First-principles data

Cu3Cd(OH)6Cl2 [R-3m] by r2SCAN+rVV10 => crystal density 3.99 g cm⁻³, energy relative to the most stable decomposition products 4 meV atom⁻¹, energy of cohesion 3.67 eV per atom
SrAgSi [P6̄m2] by DFT-PBE => crystal density 4.87 g cm⁻³, energy relative to the most stable decomposition products 92 meV atom⁻¹, energy of cohesion 3.23 eV per atom, N(EF) 0.62 per eV per atom
CaMgO2 [R-3m] by DFT-r2SCAN => crystal density 3.48 g cm⁻³, energy relative to the most stable decomposition products 93 meV atom⁻¹, energy of cohesion 5.37 eV per atom
PdNb2S4 [Pbam] by r2SCAN+rVV10 => crystal density 4.63 g cm⁻³, energy relative to the most stable decomposition products 378 meV atom⁻¹, energy of cohesion 5.06 eV per atom, N(EF) 0.71 per eV per atom
LaF [Fm3̄m] by DFT-PBE => crystal density 6.94 g cm⁻³, energy relative to the most stable decomposition products 391 meV atom⁻¹, energy of cohesion 5.06 eV per atom, N(EF) 0.45 per eV per atom
RaBaSiS₄ [Pnma] by r2SCAN+rVV10 => crystal density 4.53 g cm⁻³, energy of cohesion 4.89 eV per atom
AgMnTe2 [Fd-3m] by r2SCAN+rVV10 => crystal density 7.19 g cm⁻³, energy of cohesion 3.21 eV per atom, N(EF) 0.226 per eV per atom
GdIr2Be2 [I4/mmm] by DFT-r2SCAN => crystal density 12.29 g cm⁻³, energy relative to the most stable decomposition products 43 meV atom⁻¹, energy of cohesion 5.76 eV per atom, N(EF) 0.33 per eV per atom
CsH₄F₅ [I4̄] by DFT-r2SCAN => crystal density 2.91 g cm⁻³, energy relative to the most stable decomposition products 1 meV atom⁻¹, energy of cohesion 3.44 eV per atom
LaRhSi₃ [I4mm] by DFT-r2SCAN => crystal density 6.01 g cm⁻³, energy relative to the most stable decomposition products -58 meV atom⁻¹, energy of cohesion 5.54 eV per atom, N(EF) 0.36 per eV per atom
Hg₃Te₂I₂ [R32] by rev-vdW-DF2 => crystal density 7.14 g cm⁻³, energy relative to the most stable decomposition products 26 meV atom⁻¹; vs lab value: Hg3Te2I2 (monoclinic, C2/c): density = 7.508 g/cm³ (calculated from X-ray cell)
Cu₃GeO₅ [P2/m] by DFT-r2SCAN => crystal density 6.16 g cm⁻³, energy relative to the most stable decomposition products 43 meV atom⁻¹, energy of cohesion 4.38 eV per atom
InSb [Cmcm] by DFT-r2SCAN => crystal density 6.76 g cm⁻³, energy relative to the most stable decomposition products 183 meV atom⁻¹, energy of cohesion 2.54 eV per atom, N(EF) 0.38 per eV per atom; vs lab value: InSb (F-43m): density = 5.76 g/cm³ (solid at its melting point); InSb (zincblende, F-43m): cohesive energy = 2.8 eV per atom
NiSiO₃ [R3̄] by r2SCAN+U => crystal density 5.12 g cm⁻³, energy relative to the most stable decomposition products 89 meV atom⁻¹
Ti₃Pd₂In₃ [P6̄2m] by DFT-PBE => crystal density 7.88 g cm⁻³, energy relative to the most stable decomposition products -9 meV atom⁻¹, energy of cohesion 4.15 eV per atom, N(EF) 0.52 per eV per atom
Cs₄HgAs₂ [R3̄m] by DFT-PBE => crystal density 4.23 g cm⁻³, energy relative to the most stable decomposition products -97 meV atom⁻¹, energy of cohesion 1.73 eV per atom